{"formula": "tetragonal intermetallic Ti5Fe4Ga", "sg": "P4/mmm, No. 123", "case": "(101) surface plane, 5.7 Å film", "xc": "r²SCAN+rVV10", "WF [eV]": 3.95}
{"formula": "tetragonal intermetallic Sc5Pd2Au", "sg": "I4/mcm, No. 140", "xc": "DFT (r2SCAN)", "electronic density of states near the Fermi level (within about 0.4 eV) [states/eV per atom]": 1.036}
{"formula": "orthorhombic Ba2PN3", "sg": "Cmcm, No. 63", "case": "(110) surface plane, 10.9 Å film", "xc": "vdW-DF-cx", "remark": "doubtful: it includes the strain energy of another functional's geometry", "surface energy per unit area [J/m^2]": 0.89}
{"formula": "monoclinic HoH2O2Cl", "sg": "P21/m, No. 11", "case": "(010) surface plane, 5.4 Å film", "xc": "DFT (PBEsol)", "ionization potential [eV]": 6.09}
{"formula": "hexagonal intermetallic Ag3Zn3Al", "sg": "P63/m, No. 176", "case": "neutral antisite Al on the Zn sublattice, 28-atom cell", "xc": "N12", "electronic density of states near the Fermi level (within about 0.4 eV) [states/eV per atom]": 0.249}
{"formula": "CaFeNiSi2", "sg": "I-4m2", "xc": "DFT (r2SCAN)", "V/N [Å³ per atom]": 15.0}
{"formula": "tetragonal intermetallic Ta2Pt9Al", "sg": "P4/mmm, No. 123", "case": "neutral C interstitial defect, 24-atom cell", "xc": "HISS", "electronic density of states near the Fermi level (within about 0.4 eV) [states/eV per atom]": 0.299}
{"formula": "SrSn4", "sg": "Cmcm", "case": "(110) surface, 13.7 Å film", "xc": "r²SCAN+SOC", "electronic density of states near the Fermi level (within about 0.2 eV) [states/eV per atom]": 0.457}
{"formula": "tetragonal MgCuZn2Se4 (magnesium copper zinc selenide)", "sg": "I-42m, No. 121", "case": "(100) surface plane, 5.6 Å film", "xc": "hybrid DFT (HSE06)", "WF [eV]": 3.92}
{"formula": "trigonal Pb3Zr2TiO9 (lead zirconium titanium oxide)", "sg": "P3m1, No. 156", "case": "neutral Pb-site vacancy (site 1 of 3), 30-atom cell, from the pure elements", "xc": "r²SCAN+rVV10", "remark": "doubtful: it includes the strain energy of another functional's geometry", "formation energy E_f [eV]": 5.70}
{"formula": "hexagonal intermetallic Nb2RhAl3", "sg": "P63/mmc, No. 194", "xc": "DFT (r2SCAN)", "cell parameter a [Å]": 5.203, "c [Å]": 7.888}
{"formula": "Ti2MnTe6", "case": "neutral Ti vacancy in a sheet, 27-atom cell", "xc": "hybrid DFT (HSE06)", "electronic density of states near the Fermi level (within about 0.4 eV) [states/eV per atom]": 0.302, "spin polarization around the Fermi energy [%]": 12.07, "M_tot per cell [μB]": 8.379, "largest atomic spin magnetic moment [μB]": 3.687}